First-principles data

## 6.25% Ce-substituted polar orthorhombic ZrO2 (Pca21) with layer-by-layer dopant filling of adjacent cation planes normal to b, zero stress, Zr30Ce2O64 supercell, homogeneous switching with the polar and spacer layers exchanging roles
PBEsol results
remark: the same calculation in r2SCAN+rVV10 missed its lab check; real films switch at far lower fields
Ec,int from the path's maximum slope, forward direction: 9.2 MV/cm
Ec,int from the path's maximum slope, backward direction: 9.3 MV/cm

## the reaction SiH3OCH(CH2N(CH3)2)(CH3)* → dmap* + SiH3* on Ni/Si-terminated NiSi(010) (axes b < a < c), dmap: 1-dimethylamino-2-propoxide
harmonic transition-state theory on RPBE//rev-vdW-DF2 results
remark: a pose with a barely broken bond is lower; the saddle has no imaginary mode on a rigid slab; the barrier may be too low, as DFT didn't follow the whole path; it probably has a faster way to split
log10 kb (s⁻¹ per site, unit coverages) at 300 °C: 3.7

## unsupported 3-cation-layer slab model of the (11-20) surface of α-Al2O3 (corundum, R-3c), indices defined for lattice constants 4.8, 4.8, 13.0 Å, nothing adsorbed
r2SCAN+rVV10 results
remark: not checked against measurements; it may have no barrier to the lower form; only metastable
surface energy σ (mean of both faces): 2.49 J m-2
energy relative to the bulk α (corundum, R-3c) phase: 921.3 meV per cation
energy relative to the most stable structure found for this film: 47 meV per cation
magnitude of the vacuum-level offset between the two faces: 0.00 eV

## aqueous [Sn(C5H7O2)(OH)3(H2O)], distorted octahedral, singlet, ligand bound by 2 carbonyl O; ligand, in any protonation state: acetylacetonate
ωB97M-V/SMD//B3LYP-D4 with no outer waters results
ε_HOMO: -9.286 eV
energy of the lowest unoccupied molecular orbital (which may be diffuse): 0.316 eV
gas-to-solution transfer energy (continuum solvent model): -126.0 kJ/mol
total dipole μ_tot: 10.04 D

## MoS → Mo + S (gas phase)
B2GP-PLYP-D3(BJ)//ωB97X-D3(BJ) results
remark: not checked against measurements
bond cleavage energy at 0 K: 3.76 eV

## trigonal Te (P3121), interstitial N
DD-RSH-CAM results
nearest-neighbour N–Te distance, charge state 0: 2.00 Å
nearest-neighbour N–Te distance, charge state -1: 1.95 Å

## OH on Co/Si-terminated CoSi2(110)
optB88-vdW//rev-vdW-DF2 results
remark: the same calculation in rev-vdW-DF2 missed its lab check
formation energy referenced to gas-phase H2O and H2: -1.07 eV

## low-density a-InGaZnO4 (4.75 g/cm³) with interstitial H, structure 1, 168 atoms per cell
HSE06 + transition-state theory with r2SCAN prefactors results
remark: a learned potential made the glass; the activation energy is too high, to judge by measurements
log10 of the defect diffusion coefficient in cm²/s at 100 °C, with the Fermi level at the CBM and trapping at charge -1: -16.1
log10 of the defect diffusion coefficient in cm²/s at 200 °C, with the Fermi level at the CBM and trapping at charge -1: -13.1
log10 of the defect diffusion coefficient in cm²/s at 300 °C, with the Fermi level at the CBM and trapping at charge -1: -11.2
log10 of the defect diffusion coefficient in cm²/s at 400 °C, with the Fermi level at the CBM and trapping at charge -1: -9.8

## loss of one H atom from adsorbed CH2CH(CH)O to the Ir(211) surface, leaving CHCH(CH)O* and H*
harmonic transition-state theory on r2SCAN+rVV10//rev-vdW-DF2 results
remark: the same calculation in rev-vdW-DF2 missed its lab check on barriers
log10 k_fwd (s⁻¹) at 200 °C: 9.5
log10 k_fwd (s⁻¹) at 300 °C: 10.2
log10 k_fwd (s⁻¹) at 400 °C: 10.7
log10 kb (s⁻¹ per site, unit coverages) at 300 °C: 4.8

## gaseous SbH2(SiH3), name: dihydrido(silyl)antimony
r2SCAN-D4//ωB97X-D3(BJ) results
remark: not checked against measurements
ionization energy without geometry relaxation: 9.21 eV
IE_ad: 8.56 eV

## Ag (Fm-3m), Pt on Ag's site
PBEsol results
remark: this method missed its lab check
principal value of the isotropic elastic dipole tensor, P (positive = expansive): -1.9 eV

## loss of one F atom from adsorbed CF2C(O)CHC(CF3)O to the Ru(0001) surface, leaving CF3C(O)CHC(CF)O* and F*
rev-vdW-DF2 results
remark: this method missed its lab check
ETS − EIS, with the adsorbed reactant as initial state: 0.42 eV